First-principles data

Compound; Symmetry; Functional; Remark; E_mix (ref. Fe₅Co₄Ni and Ru₅Co₄Ni, both P4/m) [meV/atom]
NiCo₄Ru₄Fe; No. 83; BLYP; doubtful: it includes the strain energy of another functional's geometry; 68.17
NiCo₄Ru₃Fe₂; No. 6; TM; doubtful: it includes the strain energy of another functional's geometry; 77.00